When ordered Mg<sub>0.75</sub>Hg<sub>0.25</sub>Se (space group Pmn2<sub>1</sub>) is calculated with QSGW, the computed band gap is 3.73 eV. When As2 S2 W1 (space group Pc) is calculated with G0W0 with spin-orbit coupling, the computed band gap is 1.23 eV.